First-principles data

HSE run on AlAu2 in Pnma, (100)-oriented surface, 10.2 Å film (remark: doubtful: it includes the strain energy of another functional's geometry) finished: surface energy = 1.20 J/m2
HSE run on Hf4C3 in R-3m, (11-20)-oriented surface, 4.9 Å film (remark: doubtful: it includes the strain energy of another functional's geometry) finished: surface energy = 3.27 J/m2
GGA-PBEsol run on IrCs2ClBr5 in I4mm, (100)-oriented surface, 14.7 Å film finished: surface energy = 0.11 J/m2
GGA-PBEsol run on Ru2Cr in P63/mmc, (10-10)-oriented surface, 3.6 Å film finished: surface energy = 3.15 J/m2
PET-OMat-S (machine-learned potential) run on Pd2Se3 in R-3c, (0001)-oriented surface, 5.5 Å film finished: surface energy = 0.49 J/m2
r²SCAN run on CoMnGe in P-62m, (10-10)-oriented surface, 15.8 Å film finished: surface energy = 1.61 J/m2
GGA-PBEsol run on KMoPO5Cl in P4/nmm, (100) surface, 9.7 Å film finished: surface energy = 0.44 J/m2
r²SCAN run on Cu2Au5 in C2/c, (110)-oriented surface, 8.9 Å film finished: surface energy = 1.04 J/m2
MACE-MPA-0 (machine-learned potential) run on Ta4N5 in I4/m, (100) surface, 10.2 Å film finished: surface energy = 1.85 J/m2
PET-MAD-S 1.6 (machine-learned potential) run on PbAg2Br4 in C2/m, (110)-oriented surface, 8.5 Å film finished: surface energy = 0.15 J/m2
r2SCAN+D3(BJ)-ATM run on Al2InAs3 in Pmn21, (100)-oriented surface, 8.2 Å film finished: surface energy = 0.83 J/m2
r²SCAN run on Pb5Sn2S7 in P-1, (001) surface, 9.2 Å film (remark: doubtful: it includes the strain energy of another functional's geometry) finished: surface energy = 0.20 J/m2
LDA run on MgScGa in Pnma, (001) surface, 8.3 Å film (remark: doubtful: it includes the strain energy of another functional's geometry) finished: surface energy = 1.46 J/m2
LDA run on PdBa2PH in P21/m, (010)-oriented surface, 8.8 Å film (remark: doubtful: it includes the strain energy of another functional's geometry) finished: surface energy = 0.70 J/m2
HSE run on InZnY2 in P4/mmm, (110)-oriented surface, 10.1 Å film (remark: doubtful: it includes the strain energy of another functional's geometry) finished: surface energy = 1.09 J/m2
HSE run on TaNb11 in Immm, (001) surface, 9.8 Å film (remark: doubtful: it includes the strain energy of another functional's geometry) finished: surface energy = 2.38 J/m2
r²SCAN run on Pt3Rh5 in P4/mmm, (110)-oriented surface, 5.7 Å film finished: surface energy = 2.36 J/m2
BLYP run on MoPd2 in R-3m, (11-20) surface, 11.0 Å film (remark: doubtful: it includes the strain energy of another functional's geometry) finished: surface energy = 1.26 J/m2
EAM (force field) run on Fe4Pt4Ni in I4/mmm, (100) surface, 4.0 Å film finished: surface energy = 3.01 J/m2
MACE-MPA-0 (machine-learned potential) run on AuAg in P-3m1, (0001) surface, 9.5 Å film finished: surface energy = 0.52 J/m2
HSE run on Pt3V in P63/mmc, (0001)-oriented surface, 8.9 Å film (remark: doubtful: it includes the strain energy of another functional's geometry) finished: surface energy = 1.53 J/m2
HSE run on CoZr4 in Ibam, (010)-oriented surface, 12.6 Å film (remark: doubtful: it includes the strain energy of another functional's geometry) finished: surface energy = 1.60 J/m2
r2SCAN+SOC run on InZrSeS in R3m, (11-20)-oriented surface, 3.6 Å film finished: surface energy = 0.49 J/m2
GGA-PBEsol run on MoTa in P4/nmm, (100)-oriented surface, 9.6 Å film finished: surface energy = 3.61 J/m2
MS-PBEl run on ZrIrCoZn in F-43m, (110) surface, 8.7 Å film (remark: doubtful: it includes the strain energy of another functional's geometry) finished: surface energy = 2.07 J/m2
GGA-PBEsol run on ordered HgSe0.5Te0.5 in Pmn21, (110)-oriented surface, 12.0 Å film finished: surface energy = 0.28 J/m2
PBEsol+U run on NpLi2Na2O5 in Cm, (010)-oriented surface, 4.5 Å film (remark: doubtful: it includes the strain energy of another functional's geometry) finished: surface energy = 0.51 J/m2
vdW-DF run on VNbO5 in P21/m, (010)-oriented surface, 5.5 Å film (remark: doubtful: it includes the strain energy of another functional's geometry) finished: surface energy = 0.54 J/m2
MACE-MPA-0+D3(BJ) (machine-learned potential) run on AgPdO2 in P2/m, (001)-oriented surface, 19.6 Å film finished: surface energy = 0.96 J/m2
HSEsol+SOC run on BaSI in C2/m, (010)-oriented surface, 6.4 Å film (remark: doubtful: it includes the strain energy of another functional's geometry) finished: surface energy = 0.23 J/m2
r²SCAN run on Sn6Pd4La in I-42m, (001)-oriented surface, 15.0 Å film finished: surface energy = 0.54 J/m2
GGA-PBEsol run on CuPd2Mg6 in P-3m1, (11-20)-oriented surface, 6.9 Å film finished: surface energy = 0.95 J/m2